SnCa₃Te₄ (Pm-3m) / r2SCAN, of the electrons alone, at long wavelengths / birefringence Δn 0.000 / index of refraction 3.593
magnesium telluride (MgTe) (Fm-3m), (100) surface plane / DFT (r2SCAN) / specific surface energy 0.28 J m-2
Fe₅MnSi₂ (P4/mmm) / DFT (r2SCAN) / maximum local magnetic moment 2.75 μB / magnetization 0.00 T / absolute DOS spin polarization at EF 0.00 % / energetic preference for ferromagnetism over the lowest-lying alternative ordering -26 meV per magnetic atom
Be2SiO4 (I-4), temperature: 300 / DFT (r2SCAN) / r2SCAN Boltzmann-transport lattice thermal conductivity κl along the best-conducting direction at 300 K 85.78 W m-1 K-1 / average lattice thermal conductivity κL at 300 K without isotope scattering (Boltzmann transport equation, r2SCAN) 84.28 W m-1 K-1 / four-phonon contribution to the total scattering rate of heat-carrying phonons at 300 K (BTE, r2SCAN) 1.7 % / phonon mean-free-path at a normalised accumulated thermal conductivity of 0.5 at 300 K (Peierls–Boltzmann equation, r²SCAN) 98.3 nm / lattice contribution to the thermal conductivity along a at 300 K (Boltzmann transport, r2SCAN functional) 85.78 W m-1 K-1 / κph(300 K) parallel to b from the Peierls–Boltzmann equation at the r²SCAN level 85.78 W m-1 K-1
InNiSc₂ (Fm-3m) / DFT-PBEsol / mean atomic volume 18.6 A^3/atom
HfTaCN (P4/mmm) / hybrid DFT (HSE06) / calculated band gap 0.00 eV
wurtzite silicon carbide / a model fitted to full electron-phonon transport (PBEsol, on bands fitted to HSE06's) / peak directionally averaged thermoelectric power factor for electrons, predicted by a model fit to full matrix elements 79 μW/(cm K²)
TaLiCs₂O₄ (Pca2₁) / r2SCANh / mean atomic volume 19.4 A^3/atom
LiTi3S4 (P-3m1), (0001) surface / DFT (r2SCAN) / specific surface energy 0.72 J m-2
V₆Cd₃HgAg₂Sr₄O₂₄ (C2/c) / DFT (r2SCAN) / formation enthalpy -2.36 eV/atom
trigonal magnesium arsenide / HSE06 with spin-orbit coupling where it matters, averaged at 300 K / direction-averaged hole mass from HSE06 0.30 m0
MoNb₂Se (P4/nmm), spin-orbit: if heavy / DFT (r2SCAN) / r2SCAN logarithmically averaged phonon energy ħω_log, with the spin-orbit coupling correction if any 15.8 meV / clean-limit London penetration depth (r2SCAN, with any spin-orbit correction) 92 nm / ξ0 (clean limit, r2SCAN + any SOC correction) 20 nm / superconducting gap variation across the Fermi surface (r2SCAN, SOC-corrected where applicable) 79 % / λ × mean-squared phonon energy from r2SCAN (SOC correction included, if any) 327 meV²
BC20BrF14 (P-1) / r2SCAN+D4 / bulk modulus K 11 GPa
BaS8 (C2) / DFT (r2SCAN) / formation enthalpy -0.48 eV/atom
zinc diarsenide (ZnAs₂) (P4₁2₁2), (112) surface plane / r2SCAN+rVV10 / specific surface energy 0.79 J m-2
Hf₄CN₃ (R-3m), compare: mixture / RPBE against the same mixture relaxed again / energy above the competing-phase mixture (RPBE) 15 meV/atom
AuRhS2 (R-3m), temperature: 300 / Boltzmann equation in PET-MAD, on a structure that the potential relaxed and DFT didn't / fractional contribution of the wave-like channel to κph at T = 300 K from the BTE using a machine-learning potential (MLP) 0.00 % / proportion of heat-carrying phonon scattering due to 4-phonon interactions at 300 K (Peierls-Boltzmann equation, machine-learning force field) 17.0 % / cutoff MFP giving half of the total lattice thermal conductivity at 300 K by the BTE with a machine-learned force field 97.2 nm / a-axis lattice thermal conductivity at 300 K (BTE, machine-learned potential) 25.08 W m-1 K-1 / MLIP-BTE κl ∥ b at 300 K 25.08 W m-1 K-1 / lattice contribution to the c-axis thermal conductivity at 300 K from Boltzmann transport theory with a machine learning potential (MLP) 36.46 W m-1 K-1
Ca6SnO8 (Fm-3m) / hybrid DFT (HSE06) / highest zone-centre vibrational wavenumber from HSE06, excluding the LO shift 557 cm^-1 / integrated molar absorption coefficient of the strongest IR line at the HSE06 level 4987 km/mol per formula unit / total IR intensity per unit volume (HSE06) 44.47 km/mol per Å³ / HSE06 IR intensity ratio I_max/ΣI 52 % / ν (strongest IR line, HSE06) 298 cm^-1
beryllium diphosphide (BeP₂) (I-42d) / hybrid DFT (HSE06) / calculated band gap 0.45 eV
Nb₂TaK₃B₆O₁₈ (Pc) / DFT (r2SCAN) / mean atomic volume 13.2 A^3/atom
Ta2Te3 (C2/m) / rev-vdW-DF2 / formation enthalpy -0.33 eV/atom
HgMg₂BiNa₇TeO₁₂ (C2) / DFT (r2SCAN) / mean atomic volume 12.0 A^3/atom
CaLaBeAl3Si4 (P3m1) / DFT (r2SCAN) / magnetic moment per atom 0.00 Bohr magnetons per atom
BeHf₂Si (Amm2) / DFT (r2SCAN) / mean atomic volume 16.3 A^3/atom